Crystal & Case & Method & Remark & Result \\
\hline
Mo(110)-(2×1)-O (0.5 ML, threefold hollow sites) & reaction Ru(tmm)(CO)3 → RuC6H6O2* + CO* (Ru(tmm)(CO)3 = tricarbonyl(trimethylenemethane)ruthenium) at a full inhibitor layer of aniline (bound by aniline → C6H6N* + ½ H2; 3.9 per nm²), in-plane cell area 1.82 nm² & r²SCAN+rVV10 & not checked against measurements; the inhibitors move aside, over an unknown barrier & reaction energy (from the separated reactants to the adsorbed products) 1.63 eV \\
amorphous HfO2 with 6.7 OH/nm² & reaction O-H* + Hf(OiPr)4 → O-Hf(OiPr)3* + iPrOH (Hf(OiPr)4 = tetraisopropoxohafnium) at a full inhibitor layer of aniline (bound by aniline + OH* → C6H6N* + H2O; 4.2 per nm²), in-plane cell area 1.19 nm² & HSE06-D3(BJ)//r²SCAN+rVV10 & not checked against measurements; a surface atom is drawn up, over an unknown barrier; one patch of a glass that a learned potential made & reaction energy (from the separated reactants to the adsorbed products) 0.19 eV; reaction energy (from the separated reactants to the separated products) 0.68 eV \\
Al2O3 (amorphous, bare surface) & reaction Ru(PhEt)(Et-chd) → Ru(PhEt)* + Et-chd (Ru(PhEt)(Et-chd) = (1-ethyl-1,4-cyclohexadiene)(ethylbenzene)ruthenium), 1.11 nm² supercell, gas pressure 10 Pa & transition-state theory on optB88-vdW//r²SCAN+rVV10 & r2SCAN+rVV10 missed its lab check on sticking probabilities; a higher saddle may lie on the way; a lower path may exist; crowded by its periodic images; includes a rearrangement of the surface; one patch of a glass that a learned potential made; the saddle may be that of another motion & Arrhenius activation energy of the reaction from the adsorbed state (250 °C) 1.79 eV; log10 of the rate constant of the reaction from the adsorbed state in s⁻¹ (250 °C) -1.5 \\
TiN(100) (clean surface) & MoCl5 adsorbed on a full inhibitor layer of acetone (bound by acetone → C3H5O* + ½ H2; 3.4 per nm²), less one molecule per cell,, in-plane cell area 1.78 nm² & transition-state theory on rev-vdW-DF2//r²SCAN+rVV10 & not checked against measurements; with estimated vibrations & Arrhenius activation energy of molecular desorption (400 °C) 3.36 eV; log10 of the rate constant of molecular desorption in s⁻¹ (250 °C) -13.1; log10 of the rate constant of molecular desorption in s⁻¹ (400 °C) -5.9; log10 of the rate constant of molecular desorption in s⁻¹ (550 °C) -1.3 \\
bare Cu(111) slab & reaction [C3H3N2]* + Ru(tmm)(CO)3 → [C3H3N2]Ru(tmm)(CO)2* + CO (Ru(tmm)(CO)3 = tricarbonyl(trimethylenemethane)ruthenium) at a full inhibitor layer of imidazole (bound by imidazole → C3H3N2* + ½ H2; 6.1 per nm²), in-plane cell area 1.48 nm² & optB88-vdW//r²SCAN+rVV10 & not checked against measurements; from a constrained structure, not a true saddle & transition-state energy (relative to the separated reactants) 2.38 eV; activation barrier (from the adsorbed state) 2.94 eV \\
amorphous SiO2 dried to 1.4 free OH per nm², with strained Si atoms exposed & reaction HfCl4 → HfCl3* + Cl* at a full inhibitor layer of (dimethylamino)trimethylsilane (bound by SiMe3(NMe2) → SiC3H9* + C2H6N*; 0.7 per nm²), 1.45 nm² supercell, gas pressure 10 Pa & transition-state theory on r²SCAN+rVV10 & not checked against measurements; one patch of a glass that a learned potential made; the slab has a lower form; with estimated vibrations & log10 of the prefactor of the reaction from the adsorbed state in s⁻¹ (250 °C) 13.1; log10 of the rate constant of the reaction from the adsorbed state in s⁻¹ (250 °C) 5.0 \\
bare Ru(0001) slab & reaction CoCp2 → C10H9Co* + H* (by C-H scission; CoCp2 = bis(cyclopentadienyl)cobalt) at a full inhibitor layer of (dimethylamino)trimethylsilane (bound by SiMe3(NMe2) → SiC5H14N* + ½ H2; 1.9 per nm²), in-plane cell area 1.57 nm² & r²SCAN+rVV10 & not checked against measurements; an unconfirmed saddle; the inhibitors move aside, over an unknown barrier & transition-state energy (relative to the separated reactants) -0.03 eV; activation barrier (from the adsorbed state) 0.61 eV; shift of the transition-state energy by the inhibitor (inhibited less uninhibited surface, each at its best site) 1.58 eV \\
bare W(110) slab & bis(diethylamino)silane adsorbed on a full inhibitor layer of aniline (bound by aniline → C6H6N* + ½ H2; 2.7 per nm²), less one molecule per cell,, in-plane cell area 1.48 nm² & r²SCAN+rVV10 & not checked against measurements & molecular adsorption energy (negative if bound) -2.65 eV \\